Calculated properties

With PBE+D3(BJ), we obtain for ordered Mg0.75Zn0.25O (space group P4/mmm, no. 123) a mean atomic volume of 9.5 Å³/atom. With PBE0@PBE, we obtain for Ga4Al2P5As (space group Pmm2) (-1.5% uniaxial strain along [010]) a calculated band gap Eg of 2.61 eV. Calculations on Cd2TiSnO6 (space group R3, no. 146) with PBE yield a calculated minimum direct band gap of 2.389 eV. With PBE+D3(BJ), we obtain for ordered Zn0.25Cd0.75Se (space group I-42m, no. 121) (remark: doubtful) a static dielectric constant ε0 of 19.3. Calculations on Ta3Mo5 (space group Pmmm, no. 47) (under biaxial strain of -3% in the (010) plane) with r²SCAN yield a unit cell dimension a of 3.112 angstrom, a cell parameter along the b axis of 4.639 angstrom, a lattice constant c of 8.856 angstrom, a mass density of 13.28 g cm⁻³, a mean nearest-neighbour distance of 2.691 angstrom and a minimum first-shell coordination distance d_min of Ta of 2.655 angstrom. With PET-OMat-S (machine-learned potential), we obtain for Cu4GaAsO8 (space group I-4m2, no. 119) a mean atomic volume of 11.6 Å³/atom. With PBEsol, we obtain for NaMn7O7F (space group P3m1, no. 156) (-1.6% [0001] uniaxial strain) (remark: not the ground state) a largest local spin magnetic moment μ_spin of 4.456 μB. As measured, ZrO2 (tetragonal, P42/nmc) has a smallest direct gap of 5.87 eV (film, nanostructure, 5 nm layers in Al2O3 nanolaminate, Al2O3 absorption subtracted, optical transmission and reflection). With HSE06@PBE, we obtain for tetragonal ZrO2 (+1.5% [110] uniaxial strain) a calculated minimum direct band gap of 6.083 eV.